DFT results

uncovered (0001) face of cobalt, surface Co atom (bonded to 9 Co, and to 2 C of the adsorbate; 0.2 Å above the adsorbate-free surface's top heavy atom; one of 2 alike) beside intact adsorbed benzotriazole, surface coverage 1.19 nm⁻² by r2SCAN ΔSCF on r2SCAN+rVV10 geometries (remark: its lab check passed, but had no case like this; about the mean of a spin-split line) → core-level Co 2p3/2 binding-energy shift (relative to the substrate's own line) -0.12 eV, initial-state part of the Co 2p3/2 shift (relative to the substrate's own line) -0.22 eV, final-state (screening) part of the Co 2p3/2 shift (relative to the substrate's own line) 0.10 eV